Simulation summary

Compound; Case; Functional; Remark; ε(0/-1) − E_VBM, 4H-SiC [eV]
undercoordinated Si site (one dangling bond, three bonds to O) occupied by As instead of Si near the interface of SiO2 on {0001}-oriented 4H-SiC; a-SiO2, 4.6 Å from interface 1 with the Si-terminated (0001) face of 4H-SiC; HISS; "one site in one model; one charge is only metastable; the same calculation in HSE06 missed its lab check"; 4.59